HSE12s+SOC gives orthorhombic Ba2Pt2SnSbGe4 (Amm2, #38) a cell volume per atom of 23.3 Å³ per atom.